* Ti9O2N4 (P-3c1): r²SCAN reflectance at a wavelength of 450 nm 47 %, reflectance at a wavelength of 550 nm 49 %, reflectance at a wavelength of 633 nm 49 %, reflectance at a wavelength of 650 nm 49 %